| Crystal | Symmetry | Functional | Net magnetic moment [μB/atom] |
|---|---|---|---|
| Li2TiO3 | Imm2 | r²SCAN+U | 0.00 |
| Zr<sub>6</sub>CCl<sub>12</sub> | R-3 | r2SCAN meta-GGA | 0.00 |
| Sc2Ti5O13 | P-1 | r2SCAN meta-GGA | 0.00 |
| CaB<sub>3</sub>O<sub>5</sub>(OH) | Pna2<sub>1</sub> | r2SCAN meta-GGA | 0.00 |
| silica (SiO<sub>2</sub>) | Ama2 | r2SCAN meta-GGA | 0.00 |
| AlV<sub>3</sub>O<sub>9</sub> | C2/c | r²SCAN+U | 0.00 |
| HgZnSiO<sub>4</sub> | I-4 | r2SCAN meta-GGA | 0.00 |
| Ba2Cu3 | R-3m | r²SCAN+rVV10 | 0.00 |